Calculated properties

BH₃* → BH₂* + H* on Mo(110) precovered with 23.2 B/nm², surface cell area 1.12 nm² by harmonic transition-state theory on RPBE//rev-vdW-DF2 => log10 of the rate constant of the forward reaction in s⁻¹ at 200 °C 12.6, log10 of the rate constant of the forward reaction in s⁻¹ at 300 °C 12.7, log10 of the rate constant of the forward reaction in s⁻¹ at 400 °C 12.8, log10 of the reactive sticking coefficient at 300 °C 0.0
SiBrCl₂_ads → SiCl₂_ads + Br_ads on silicon-terminated TiSi₂(111) with the C54 structure by harmonic transition-state theory on RPBE//rev-vdW-DF2 => log10 of the rate constant of the forward reaction in s⁻¹ at 200 °C 12.0, log10 of the rate constant of the forward reaction in s⁻¹ at 300 °C 12.1, log10 of the rate constant of the forward reaction in s⁻¹ at 400 °C 12.1, base-10 logarithm of the per-site reverse rate constant in s⁻¹ at 300 °C and unit coverages 11.3
the reaction Me-amd* + O* → CH3NC(CH3)NCH2* + OH* on Rh(111), Me-amd: N,N'-dimethylacetamidinate by harmonic transition-state theory on r²SCAN+rVV10//rev-vdW-DF2 (remark: the same calculation in rev-vdW-DF2 missed its lab check on barriers; the slab's lower magnetic state isn't used) => log10 of the site-normalized forward rate constant in s⁻¹ at unit coverages, 200 °C 1.6, log10 of the site-normalized forward rate constant in s⁻¹ at unit coverages, 300 °C 3.5, log10 of the site-normalized forward rate constant in s⁻¹ at unit coverages, 400 °C 4.9, base-10 logarithm of the per-site reverse rate constant in s⁻¹ at 300 °C and unit coverages 1.6
*Mo(NH₂)I + *H → *Mo(NH₂) + *HI over Mo/N-terminated β-phase Mo₂N(001) by harmonic transition-state theory on r²SCAN+rVV10//rev-vdW-DF2 (remark: the same calculation in rev-vdW-DF2 missed its lab check on barriers; the program warned about an electronic state; a much lower path may exist; no saddle, and the path may rise further) => log10 of the site-normalized forward rate constant in s⁻¹ at unit coverages, 200 °C -24.2, log10 of the site-normalized forward rate constant in s⁻¹ at unit coverages, 300 °C -17.8, log10 of the site-normalized forward rate constant in s⁻¹ at unit coverages, 400 °C -13.4, base-10 logarithm of the per-site reverse rate constant in s⁻¹ at 300 °C and unit coverages 4.7